| formula | space group | case | theory | result |
|---|---|---|---|---|
| RuRh$_2$Co (110) surface | P4/mmm | 3.7 Å thick film | PBEsol+DMFT | maximum dynamically screened moment of a d shell in the paramagnetic state 1.593 μ_B; instantaneous d-shell moment (maximum over sites) 1.909 μ_B; effective mass enhancement 3.748 |
| La$_2$Cu$_2$P$_3$ | P$\bar{1}$ | neutral La monovacancy (V$_\text{La}$) (10-fold site), calculated in a cell of 28 atoms | DFT-r2SCAN | average outward breathing displacement of the defect's nearest neighbours 0.019 Å; largest displacement magnitude among host-lattice atoms 0.214 Å |
| Sb10Se3 | R-3m | neutral Se vacancy (3-fold site), 52-atom cell, Sb-rich | rVV10 | energy of formation 1.40 eV |
| CoBiAsO$_5$ | P$\bar{1}$ | neutral antisite Co on the As sublattice (Co$_\text{As}$), calculated in a cell of 32 atoms | DFT-r2SCAN | M$_{tot}$ per cell 18 μ_B; maximum local spin moment 2.931 μ_B |
| ordered MoS$_{0.5}$SeTe$_{0.5}$ | P3m1 | - | B3LYP | calculated largest energy gap near the Fermi level 1.355 eV; calculated HOMO-LUMO gap 1.355 eV |
| Zr$_4$Fe$_2$As$_3$ | Amm2 | - | DFT-HSE06 | net magnetic moment μ 0.58 Bohr magnetons per atom |
| LaYCu$_2$ | P4/mmm | neutral Y monovacancy (V$_\text{Y}$), calculated in a cell of 32 atoms | DFT-r2SCAN | average outward breathing displacement of the defect's nearest neighbours 0.243 Å; largest displacement magnitude among host-lattice atoms 0.275 Å |
| Sb$_3$As$_5$Se$_{12}$ | Pm | - | PET-OMat-S+D3(BJ) (machine-learned potential) | bulk modulus 27 GPa |
| MnPd$_9$Au$_2$ | P4/mmm | Cu substituting for Au (Cu$_\text{Au}$), 1 of 4 replaced | DFT-r2SCAN | electronic density of states near the Fermi level (within about 0.4 eV) 0.911 states/eV per atom; maximum local spin moment 4.277 μ_B |
| Nb$_5$Se$_4$ | I4/m | Ce substituting for Nb (Ce$_\text{Nb}$) (12-fold site), 1 of 15 replaced | DFT-PBEsol | electronic density of states near the Fermi level (within about 0.4 eV) 0.665 states/eV per atom |
| SrPdP | P2$_1$3 | - | DFT-PBEsol | volume per atom 21.5 A^3/atom |
| Sc$_2$Ni$_5$Cu$_5$ | Pmmm | - | DFT-r2SCAN | lattice constant a 3.939 Å; unit-cell edge length b 4.790 Å; unit-cell parameter c 8.269 Å |
| RuNi$_4$Ag$_3$ | P1 | - | DFT-r2SCAN | calculated band gap 0.00 eV |
| CsRbHCl | R3m | - | DFT-HSE06 | calculated largest energy gap near the Fermi level 4.301 eV; calculated HOMO-LUMO gap 4.301 eV |
| LiCaAs | - | (001)-oriented film, thickness ≈ 8 Å, Sr substituted for the outermost Ca | PBEsol+D3 | calculated band gap 0.42 eV |
| BiTe$_2$Cl$_4$ | P$\bar{1}$ | - | GLLB-SC | calculated band gap 2.18 eV |